compound & space group & system & method & remark & surface energy per unit area [J m-2] & measured \\
\hline
TaNi3 & Pmmn & (001) surface, 9.1 Å film & PET-OMat-S (machine-learned potential) & - & 2.54 & - \\
(110) L10 CuAu surface & P4/mmm & 8.0 Å thick film & LDA & doubtful: it includes the strain energy of another functional's geometry & 1.64 & - \\
(010) orthorhombic ordered Zr0.5Ti0.5WN surface & Amm2 & 14.1 Å thick film & r²SCAN & doubtful: it includes the strain energy of another functional's geometry & 2.18 & - \\
(110) cubic Cs2SiF6 surface & Fm-3m & 9.4 Å thick film & PET-MAD-S 1.6 (machine-learned potential) & - & 0.21 & - \\
(100) monoclinic ZnMg2O3 surface & P21/m & 15.3 Å thick film & MACE-MPA-0 (machine-learned potential) & - & 2.04 & - \\
(001) NaCl-type HfC surface & - & 4.6 Å thick film & PET-OMAD-S (machine-learned potential) & - & 1.92 & HfC (phase not stated): mean surface energy = 1.825 J/m² (1773 K, multiphase equilibrium) \\
(11-20) ferroelectric NbLiO3 surface & - & 5.2 Å thick film & r²SCAN & doubtful: it includes the strain energy of another functional's geometry & 1.05 & - \\
(11-20) rhombohedral CSi3 surface & R3m & 9.9 Å thick film & PET-OMat-S (machine-learned potential) & - & 0.77 & - \\
(110) tetragonal InAgYNa surface & P4mm & 7.7 Å thick film & PET-OMat-S (machine-learned potential) & - & 0.60 & - \\
IrMoO5 & Amm2 & (010) surface, 7.9 Å film & r²SCAN & doubtful: it includes the strain energy of another functional's geometry & 0.79 & - \\
Cu2GaBS4 & I-4 & (100) surface, 7.6 Å film & PBE+D3(BJ) & doubtful: it includes the strain energy of another functional's geometry & 1.36 & - \\
(010) orthorhombic Mo2W surface & Fmmm & 4.5 Å thick film & GGA-PBE & - & 2.81 & - \\
(100) rutile TiO2 surface & - & 9.2 Å thick film & GGA-PBE & doubtful: it includes the strain energy of another functional's geometry & 0.62 & TiO2 (rutile, P42/mnm): mean surface energy = 2.2 J/m² (calorimetry) \\
(110) tetragonal ordered Sc0.5Al0.5N surface & P4/mmm & 8.6 Å thick film & GGA-PBEsol & - & 1.15 & - \\
Zr2AlN & P63/mmc & (10-10) surface, 5.6 Å film & GGA-PBEsol & - & 2.17 & - \\
(100) tetragonal SnPb4S5 surface & I4/mmm & 4.2 Å thick film & GGA-PBE & - & 0.16 & - \\